Calculations on Ba2Sn8Sb (barium tin antimonide) (space group #2) with r2SCAN meta-GGA yield a DOS at E_F with SOC of 0.42 per eV per atom.

Calculations on Y5Sn3C (space group P63/mcm) with r2SCAN meta-GGA yield a DOS at E_F with SOC of 0.66 per eV per atom.

Calculations on La2MnPd3Sn4 (space group P-4m2) with r2SCAN meta-GGA yield a DOS at E_F with SOC of 0.40 per eV per atom.

With r2SCAN meta-GGA, we obtain for Sr2MnRh4Sb3 (strontium manganese rhodium antimonide) (space group #115) a DOS at E_F with SOC of 0.54 per eV per atom.

With r2SCAN meta-GGA, we obtain for Y7Cu2Te2 (yttrium copper telluride) (space group #44) a DOS at E_F with SOC of 0.64 per eV per atom.

Calculations on MnO8Rh2Te (space group #10) with r2SCAN+U yield a DOS at E_F with SOC of 0.33 per eV per atom.

With r2SCAN meta-GGA, we obtain for intermetallic HfCuAuIn (space group #216) a DOS at E_F with SOC of 0.31 per eV per atom.

Calculations on Rh4Sb3Te5 (space group #146) with r2SCAN meta-GGA yield a DOS at E_F with SOC of 0.39 per eV per atom.

Calculations on intermetallic YRh2Bi (space group #123) with r2SCAN meta-GGA yield a DOS at E_F with SOC of 0.69 per eV per atom.

With r2SCAN meta-GGA, we obtain for Pt5Ga3 (space group Cmmm) a DOS at E_F with SOC of 0.34 per eV per atom.

With r2SCAN meta-GGA, we obtain for Hf3CoGa3Ge2 (space group P-62m) a DOS at E_F with SOC of 0.38 per eV per atom.

Calculations on intermetallic Ni3Ru2Ir4 (space group #12) with r2SCAN meta-GGA yield a DOS at E_F with SOC of 1.08 per eV per atom and an atomisation energy per atom including spin-orbit effects of 5.70 eV atom⁻¹.

With r2SCAN meta-GGA, we obtain for intermetallic CaYAuGa (space group #99) a DOS at E_F with SOC of 0.47 per eV per atom.

Calculations on GeLa4SbSe2 (space group #10) with r2SCAN+rVV10 yield a DOS at E_F with SOC of 0.29 per eV per atom.

With r2SCAN meta-GGA, we obtain for BiS2Sc6Se3 (space group #12) a DOS at E_F with SOC of 0.47 per eV per atom.

Calculations on intermetallic LaAgAu2Ga2 (space group #164) with r2SCAN meta-GGA yield a DOS at E_F with SOC of 0.50 per eV per atom.

Calculations on intermetallic NiCu5Au4 (space group #123) with r2SCAN meta-GGA yield a DOS at E_F with SOC of 0.32 per eV per atom.

With r2SCAN meta-GGA, we obtain for alpha-PtTi a DOS at E_F with SOC of 0.71 per eV per atom and an atomisation energy per atom including spin-orbit effects of 5.89 eV atom⁻¹.

Calculations on YPt9Sb2 (space group P4/mmm) with r2SCAN meta-GGA yield a DOS at E_F with SOC of 0.41 per eV per atom.

Calculations on SiTe2Y3 (space group #71) with r2SCAN+rVV10 yield a DOS at E_F with SOC of 0.33 per eV per atom.

Calculations on Ba2BiIrO6 (space group Fm-3m) with r2SCAN meta-GGA yield a DOS at E_F with SOC of 0.18 per eV per atom.

Calculations on Y4SbAs2 (space group Cmcm) with r2SCAN+rVV10 yield a DOS at E_F with SOC of 0.55 per eV per atom.

With r2SCAN meta-GGA, we obtain for YNiSb (space group P63mc) a DOS at E_F with SOC of 0.09 per eV per atom.

With r2SCAN meta-GGA, we obtain for intermetallic Y4Rh7Sn6 (space group #229) a DOS at E_F with SOC of 0.49 per eV per atom.